{"formula": "famatinite-type In₀.₂₅Ga₀.₇₅P", "sg": "I-42m", "case": "neutral vacant In site, 32-atom cell, μi = μi(pure element)", "xc": "HSE06 hybrid DFT", "remark": "doubtful: it includes the strain energy of another functional's geometry", "formation energy [eV]": 4.89}
{"formula": "monoclinic Mg₃Y₂Si₃N₈", "sg": "Pm", "case": "neutral vacant N site (site 1 of 6), 32-atom cell, μi = μi(pure element)", "xc": "MS-B86bl", "remark": "doubtful: it includes the strain energy of another functional's geometry", "formation energy [eV]": 2.53}
{"formula": "monoclinic Al₆P₂As₃Sb", "sg": "Pm", "case": "neutral antisite Al on the Sb sublattice, 72-atom cell, μi = μi(pure element)", "xc": "SevenNet-0 (machine-learned potential)", "formation energy [eV]": 1.50}
{"formula": "RuRh2Al3", "sg": "P4/mmm", "case": "neutral B interstitial, 24-atom cell, from the pure elements", "xc": "r2SCAN meta-GGA", "formation energy [eV]": 2.26}
{"formula": "ScPtZn", "sg": "P31m", "case": "neutral Sc-on-Zn antisite, 27-atom cell, from the pure elements", "xc": "r2SCAN meta-GGA", "formation energy [eV]": -0.31}
{"formula": "monoclinic PtPdTeSe₃", "sg": "Pc", "case": "neutral vacant Se site (site 1 of 3), 24-atom cell, μi = μi(pure element)", "xc": "HSE06 hybrid DFT", "remark": "doubtful: it includes the strain energy of another functional's geometry", "formation energy [eV]": 2.56}
{"formula": "Zr3Co2Cu3", "sg": "P31m", "case": "neutral Zr vacancy, 24-atom cell, from the pure elements", "xc": "HSE06 hybrid DFT", "remark": "doubtful: it includes the strain energy of another functional's geometry", "formation energy [eV]": 3.51}
{"formula": "orthorhombic YWO₄", "sg": "Cmmm", "case": "neutral vacant O site (3-fold site), 24-atom cell, μi = μi(pure element)", "xc": "DFT (PBEsol)", "formation energy [eV]": 5.85}
{"formula": "NaScPb2O6", "sg": "R3", "case": "neutral O vacancy (site 1 of 2), 30-atom cell, from the pure elements", "xc": "DFT (PBEsol)", "formation energy [eV]": 2.05}
{"formula": "tetragonal Ru₂IrCuAl₄", "sg": "P4/mmm", "case": "neutral antisite Cu on the Ru sublattice (site 2 of 2), 32-atom cell, μi = μi(pure element)", "xc": "r2SCAN+rVV10", "formation energy [eV]": 1.50}
{"formula": "Hf2MoGa5", "sg": "I4/mmm", "case": "neutral Mo vacancy, 32-atom cell, from the pure elements", "xc": "DFT (PBEsol)", "formation energy [eV]": 0.24}
{"formula": "cubic TiNi₄Au", "sg": "F-43m", "case": "neutral vacant Ti site, 24-atom cell, μi = μi(pure element)", "xc": "r2SCAN meta-GGA", "formation energy [eV]": 4.58}
{"formula": "L10 CoNi", "case": "neutral vacant Co site, 32-atom cell, Co-rich growth conditions", "xc": "DFT (PBEsol)", "formation energy [eV]": 1.71}
{"formula": "triclinic Bi₂S₃", "sg": "P-1", "case": "neutral vacant Bi site (site 3 of 3), 30-atom cell, S-rich growth conditions", "xc": "PET-OMat-S (machine-learned potential)", "formation energy [eV]": 1.40}
{"formula": "monoclinic ordered InP₀.₃₇₅As₀.₂₅Sb₀.₃₇₅", "sg": "Cm", "case": "neutral vacant Sb site (site 3 of 3), 48-atom cell, μi = μi(pure element)", "xc": "r2SCAN meta-GGA", "remark": "doubtful: it includes the strain energy of another functional's geometry", "formation energy [eV]": 1.80}
{"formula": "monoclinic ordered InP₀.₅As₀.₅", "sg": "Cm", "case": "neutral antisite As on the In sublattice (site 2 of 4), 32-atom cell, μi = μi(pure element)", "xc": "SevenNet-l3i5 (machine-learned potential)", "formation energy [eV]": 1.30}
{"formula": "rhombohedral MgZn₆Se₅Te₂", "sg": "R3m", "case": "neutral vacant Se site (site 3 of 5), 42-atom cell, μi = μi(pure element)", "xc": "HSE06 hybrid DFT", "remark": "doubtful: it includes the strain energy of another functional's geometry", "formation energy [eV]": 3.95}
{"formula": "cubic CaAgRhH₆", "sg": "F-43m", "case": "neutral vacant H site, 72-atom cell, μi = μi(pure element)", "xc": "r2SCAN meta-GGA", "formation energy [eV]": 1.12}
{"formula": "La3CuO6", "sg": "Cmc21", "case": "neutral La interstitial, 40-atom cell, from the pure elements", "xc": "DFT (PBEsol)", "remark": "doubtful", "formation energy [eV]": -5.81}
{"formula": "cubic V₁₅Rh", "sg": "Pm-3m", "case": "neutral C in an interstitial position, 32-atom cell, V-rich growth conditions", "xc": "PET-OMat-S (machine-learned potential)", "formation energy [eV]": -0.53}
{"formula": "trigonal GaAl₅P₆", "sg": "P31m", "case": "neutral antisite Ga on the Al sublattice (site 1 of 2), 36-atom cell, μi = μi(pure element)", "xc": "r2SCAN meta-GGA", "formation energy [eV]": 0.48}
{"formula": "TiMo6Al", "sg": "C2/m", "case": "neutral Mo vacancy (next to 2 Al, 4 Mo and 2 Ti), 24-atom cell, from the pure elements", "xc": "DFT (PBEsol)", "formation energy [eV]": 2.89}
{"formula": "monoclinic ordered Hf₀.₂₅Zr₀.₅Ti₀.₂₅S₂", "sg": "Cm", "case": "neutral antisite Hf on the Zr sublattice (site 2 of 2), 24-atom cell, μi = μi(pure element)", "xc": "DFT-LDA", "remark": "doubtful: it includes the strain energy of another functional's geometry", "formation energy [eV]": -0.07}
{"formula": "tetragonal Sr₂Cu₄InGe₃", "sg": "P-4m2", "case": "neutral vacant Cu site (site 1 of 3), 30-atom cell, μi = μi(pure element)", "xc": "DFT (PBEsol)", "remark": "doubtful", "formation energy [eV]": 0.98}